DFT results

transition-state theory on r2SCAN+rVV10 (no better than guessing on published processes) predicts that the initial uptake of (cyclopentadienyl)tris(dimethylamido)hafnium after the inhibitor 3-hexyne (100 Pa; a layer with a one-molecule gap in each cell wherever it stays) on clean Cu(111) vs. amorphous HfO2 with 6.7 OH/nm² (precursor gas at 10 Pa) (remark: this method missed its lab check on sticking probabilities; first steps on ideal surfaces, not a film's selectivity; one patch of a glass that a learned potential made; this approach missed its lab check on selectivity; uptake on Cu(111) is rough) has a log10 of the ratio of the uptake rate on Cu(111) to that on HfO2 at 250 °C of -6.6 and a log10 of the ratio of the uptake rate on Cu(111) to that on HfO2 at 350 °C of -6.6.